hybrid DFT (HSE06) gives cubic GaSb (under biaxial strain of +2% in the (001) plane, other dimensions fixed) a calculated energy gap of 0.40 eV. Experimentally, unstrained GaSb (zinc-blende, F-43m) has a band gap of 0.68 eV (direct). GW (G0W0 from PBEsol) predicts that cubic TaV [Pm-3m, cubic] ((1+1) SL) has a calculated energy gap of 0.00 eV. DFT (LDA) gives monoclinic InGaB2As3Sb [Cm, monoclinic] (remark: doubtful: it includes the strain energy of another functional's geometry) a formation energy from the elements of 0.13 eV per atom. DFT (PBEsol) gives monoclinic Nb2Ta3 [C2/m, monoclinic] a calculated energy gap of 0.00 eV. DFT (PBEsol) predicts that tetragonal Ag2HgSnS4 [I-42m, tetragonal] has a volume per atom of 23.9 Å3/atom. DFT (PBEsol) predicts that hexagonal NbRuGe [P-6m2, hexagonal] has a formation energy from the elements of -0.43 eV per atom. DFT (PBEsol) predicts that cubic Rb2CaMgF6 [Fm-3m, cubic] (remark: without LO-TO splitting) has a highest-frequency Γ mode without LO–TO splitting of 470 cm⁻¹. PET-OMat-S (machine-learned potential) predicts that KAcSeTe [R3m] has a volume per atom of 38.6 Å3/atom. HSE06@PBE gives hexagonal K3P [P6_3/mmc, hexagonal] a calculated energy gap of 0.93 eV. DSH predicts that tetragonal Ba2LaO3F [P4/nmm, tetragonal] has a calculated minimum direct energy gap of 5.490 eV. rVV10 predicts that cubic Pd2AgZn [Fm-3m, cubic] has a D(E) averaged from about 0.2 eV below to about 0.2 eV above EF of 0.220 states/eV per atom and a mean magnitude of the group velocity on the Fermi surface of 8.525 10⁵ m/s. DFT (r2SCAN) gives RbKCaH4 [I4mm] (+1.8% shear strain between [001] and [100]) a mean NN distance of 2.409 angstrom, a d_min(Rb–first shell) of 2.799 angstrom and a maximum first-shell Rb–neighbour separation r_max of 3.147 angstrom. hybrid DFT (HSE06) predicts that hexagonal TaAs2 [P6_222, hexagonal] has a D(E) averaged from about 0.4 eV below to about 0.4 eV above EF of 0.434 states/eV per atom and a maximum phonon frequency at Γ (simulation cell) of 221.0 cm⁻¹. PET-OMat-S (machine-learned potential) predicts that tetragonal AgCuIn2S4 [I-42m, tetragonal] has a volume per atom of 23.4 Å3/atom. DFT (r2SCAN) gives orthorhombic Ti4Pt4Pb3Si [Amm2, orthorhombic] a hole effective mass (harmonic mean over directions) of 0.659 m₀. hybrid DFT (HSE06) predicts that monoclinic Na2HgSiS3Te [Cm, monoclinic] (remark: without LO-TO splitting) has a highest-frequency Γ mode without LO–TO splitting of 545 cm⁻¹.